An O atom (bonded to 2 Ga and 1 Zn; 3.37 Å from the defect) at interstitial H (charge -1; as a hydroxyl; nearest metals Ga at 2.4 Å, Ga at 2.5 Å, Zn at 2.8 Å, Ga at 2.9 Å and Ga at 3.0 Å) in amorphous Ga-Zn-O with Ga:Zn = 5:1 was studied in r2SCAN (remark: such values missed their lab check; a learned potential made the glass; metals trap two of the electrons; includes a lasting rearrangement of the glass), where its ¹⁷O C_Q equals 5.82 MHz and its electric-field-gradient (EFG) asymmetry η equals 0.45.
An O atom (bonded to 3 Ga at 1.88 to 1.91 Å) in amorphous In-Ga-O with In:Ga = 1:2 (pristine, quenched model 4) was studied in HSE06 on r2SCAN geometries (remark: such values missed their lab check; a learned potential made the glass), where its ¹⁷O C_Q equals 6.36 MHz.
Within r2SCAN, an O atom (bonded to 3 Ga; 2.95 Å from the defect) at interstitial H (charge -1; as a hydroxyl; nearest metals In at 2.4 Å, Ga at 2.6 Å, In at 2.8 Å, Ga at 3.1 Å and Ga at 3.3 Å) in amorphous In-Ga-O with In:Ga = 1:1 (remark: such values missed their lab check; a learned potential made the glass; metals trap two of the electrons, and in HSE06 such forms are almost never as stable as charge +1; the sign means little, as η is near 1) is found to have a ¹⁷O C_Q of 3.81 MHz and an electric-field-gradient (EFG) asymmetry η of 0.98.
Within r2SCAN, an O atom (neighbours Ga at 1.81 Å (which has 4 O), Ga at 1.87 Å (4 O), Zn at 2.05 Å (5 O); 3.09 Å from the defect) at an O vacancy holding one H (charge +1; as H on metal; the missing O was bonded to 3 Ga; nearest metals Ga at 1.7 Å, Ga at 2.1 Å, Ga at 3.0 Å, Ga at 3.0 Å and Zn at 3.1 Å) in amorphous Ga-Zn oxide (Ga:Zn = 2:1) (remark: such values missed their lab check; a learned potential made the glass) is found to have a ¹⁷O C_Q of 5.14 MHz and an electric-field-gradient (EFG) asymmetry η of 0.56.
Within HSE06 on r2SCAN geometries, an O atom (bonded to 1 Ga and 3 Zn; 3.35 Å from the defect) at interstitial H (charge -1; as H on metal; nearest metals Zn at 1.6 Å, Zn at 1.7 Å, Zn at 2.0 Å, Zn at 2.7 Å and Zn at 3.4 Å) in amorphous Ga-Zn-O with Ga:Zn = 1:2 (remark: such values missed their lab check; a learned potential made the glass; usually not the lowest form at this charge) is found to have a ¹⁷O C_Q of 4.19 MHz.
Within LAK on r2SCAN geometries, an O atom (bonded to 1 Ga and 2 Zn; 3.45 Å from the defect) at an O vacancy (charge +2; the missing O was bonded to 1 In, 1 Ga and 2 Zn; nearest metals Zn at 1.5 Å, Ga at 2.3 Å, In at 2.4 Å, Ga at 3.2 Å and Zn at 3.3 Å) in reduced-density amorphous InGaZnO$_4$ (ρ = 5.53 g cm⁻³) (remark: such values missed their lab check; a learned potential made the glass) is found to have a ¹⁷O C_Q of 4.98 MHz.
Within HSE06 on r2SCAN geometries, an O atom (bonded to 1 In and 3 Zn at 1.85 to 2.25 Å) in amorphous multicomponent oxide with In, Ga and Zn cations in a mole ratio of 2:1:3 (pristine, quenched model 5) (remark: such values missed their lab check; a learned potential made the glass) is found to have a ¹⁷O C_Q of 3.54 MHz.
Within HSE06 on r2SCAN geometries, an O atom (bonded to 1 In, 1 Ga and 1 Zn at 1.82 to 2.05 Å) in amorphous In-Ga-Zn oxide (In:Ga:Zn = 3:2:1) (defect-free, quenched sample 6) (remark: such values missed their lab check; a learned potential made the glass) is found to have a ¹⁷O C_Q of 3.41 MHz.
Within r2SCAN, an O atom (bonded to 1 In and 3 Zn; 2.94 Å from the defect) at an O vacancy with one H 3.7 Å away (charge -1; as H on metal; the missing O was bonded to 2 In and 2 Zn; the metals nearest to the vacant site are Zn at 1.8 Å, In at 2.0 Å, Zn at 2.3 Å, In at 2.7 Å and In at 3.4 Å) in amorphous In-Ga-Zn oxide (In:Ga:Zn = 5:1:6) (remark: such values missed their lab check; a learned potential made the glass; it may ionize in a larger cell; metals trap two of the electrons, and in HSE06 such forms are almost never as stable as charge +1) is found to have a ¹⁷O C_Q of -2.02 MHz and an electric-field-gradient (EFG) asymmetry η of 0.80.
Within HSE06 on r2SCAN geometries, an O atom (bonded to 1 Ga and 2 Zn at 1.81 to 1.93 Å) in amorphous Ga-Zn-O with Ga:Zn = 1:5 (pristine, quenched model 5) (remark: such values missed their lab check; a learned potential made the glass) is found to have a ¹⁷O C_Q of 4.14 MHz.
An O atom (bonded to 3 In and 1 Zn; 3.89 Å from the defect) at interstitial H (charge -1; as H on metal; nearest metals Zn at 1.7 Å, In at 1.8 Å, Zn at 2.8 Å, Ga at 3.1 Å and In at 3.2 Å) in amorphous multicomponent oxide with In, Ga and Zn cations in a mole ratio of 3:1:1 was studied in r2SCAN (remark: such values missed their lab check; a learned potential made the glass; usually not the lowest form at this charge), where its ¹⁷O C_Q equals -2.33 MHz and its electric-field-gradient (EFG) asymmetry η equals 0.18.
Within HSE06 on r2SCAN geometries, an O atom (bonded to 5 In; to 4 In without the defect; 3.02 Å from the defect) at an O vacancy holding one H (charge -1; as H on metal; the missing O was bonded to 3 In and 1 Ga; nearest metals Ga at 1.7 Å, In at 1.9 Å, In at 2.4 Å, In at 2.5 Å and In at 3.6 Å) in amorphous In-Ga-O with In:Ga = 3:1 (remark: such values missed their lab check; a learned potential made the glass; it may ionize in a larger cell; metals trap two of the electrons, and in HSE06 such forms are almost never as stable as charge +1) is found to have a ¹⁷O C_Q of 2.30 MHz.